Simulation summary

Task: estimate the rev-vdW-DF2 result for Sn in place of one Ru atom 2.3 Å below the Ru(10-11) surface.
Answer: Δz of Sn from the topmost clean-surface atoms (positive outward) -2.27 Å, distance of Sn from the ideal lattice position 0.00 Å, Sn–Ru nearest-neighbour distance 2.71 Å, atoms-in-molecules (AIM) charge of tin 0.69 e and largest shift in a host atom's position 0.17 Å

Q: What does rev-vdW-DF2 give for Sn in place of one Ni atom 5.2 Å below the ferromagnetic Ni(100) surface?
A: The Δz of Sn from the topmost clean-surface atoms (positive outward) is -5.13 Å, the distance of Sn from the ideal lattice position is 0.07 Å, the Sn–Ni nearest-neighbour distance is 2.52 Å, the atoms-in-molecules (AIM) charge of tin is 0.59 e, the change in slab magnetic moment Δμ is -2.7 μB and the largest shift in a host atom's position is 0.16 Å.

Q: What does rev-vdW-DF2 give for Sn substituted for one Si atom in the top plane of the Si-terminated hexagonal MoSi₂(101̄1) surface?
A: The Δz of Sn from the topmost clean-surface atoms (positive outward) is 0.48 Å, the distance of Sn from the ideal lattice position is 0.49 Å, the Sn–Si nearest-neighbour distance is 2.70 Å, the Sn–Mo nearest-neighbour distance is 2.95 Å, the atoms-in-molecules (AIM) charge of tin is 0.23 e and the largest shift in a host atom's position is 0.16 Å.